| Formula | Method | Remark | Result |
|---|---|---|---|
| Im-3m Li(110) on P6/mmm SrAg5(10-10), fit 4 | r2SCAN+rVV10 | - | separation work 1.60 J m⁻²; shortest film–substrate distance 2.43 Å; contact potential difference -0.934 eV |
| Al(110)/CaP(10-10) contact | r2SCAN+rVV10 with HSE06 band edges | this method failed a lab check: a barrier's change between two metals on one substrate | Φ_Bn 0.334 eV; Φ_Bp 0.692 eV |
| Ta2O5(100)–W(110) interface | r2SCAN+rVV10 | - | interfacial distance 1.62 Å |
| hexagonal Si3N4(0001) on a MgAl2Se4(0001) substrate | r2SCAN+rVV10 with HSE06 band edges | - | valence band offset ΔE_v (positive if lower in MgAl2Se4) 0.144 eV; conduction band offset ΔE_c (positive if lower in MgAl2Se4) 3.98 eV |